InGa2Al2Sb5 (Imm2), +1% biaxial strain in the (100) plane | PBEsol | calculated band gap E_g: 0.2 eV
tetragonal ZrOS (P4/nmm), +2% (001) biaxial strain | LDA | calculated band gap E_g: 0.7 eV
GaB3N2As2 (Pmm2), P = 4 GPa | rev-vdW-DF2 | volume per atom: 13 Å³ per atom
CdCuO2 (cadmium copper oxide) (P4/mmm) | vdW-DF-C09 | volume per atom: 11 Å³ per atom
Mo4S3Te5 (Pm), -1.5% (001) biaxial strain | PBE+D3(BJ) | maximum first-shell Mo–neighbour separation r_max: 2.720 Å | lattice strain Δd/d_0 of the (001) planes: 0.723 %
intermetallic AgCuNiBi (F-43m) | LDA | volume per atom: 16 Å³ per atom
intermetallic TiTa2IrCo8 (Cm), -1% (001) biaxial strain | PBE | lattice constant a: 8.853 Å | b: 5.145 Å | unit-cell parameter c: 6.351 Å | density: 12.33 g/cc | ⟨d_NN⟩: 2.532 Å | minimum distance from Ta to its nearest neighbors: 2.529 Å
In4P3As (Pmm2) | LDA | orientationally averaged effective hole mass (harmonic average): 0.069 m0
In3GaSe4 (I422) | PET-MAD-S 1.6 (machine-learned potential) | volume per atom: 27 Å³ per atom
Ca3ZrSn2O9 (calcium zirconium tin oxide) (Cmmm), in the unit cell of Pb3ZrSn2O9 | r²SCAN | calculated band gap E_g: 3.1 eV
ZrNbN2 (P4/mmm) | LAK | D(E) averaged from about 0.2 eV below to about 0.2 eV above E_F: 0.433 states/eV per atom
CaLaNi2O6 (calcium lanthanum nickel oxide) (Fm-3m) | PBEsol | largest local magnetic moment (spin contribution): 0.313 Bohr magnetons